Simulation summary

formula & system & method & remark & +5/+4 CTL referenced to the VBM of amorphous In2O3 [eV] \\
\hline
O vacancy with 2 N in place of 2 O beside it near the interface of amorphous HfO2 on amorphous In2O3 & 0.6 Å into the amorphous In2O3 from interface 1 & r2SCAN & one site in one model; one charge is only metastable; the glass itself may hold the carrier; a nearby site is lower; a lower state of another sort isn't counted; includes a wider rearrangement of the stack; an unsure charge correction; the same calculation in HSE06 missed its lab check & 1.88 \\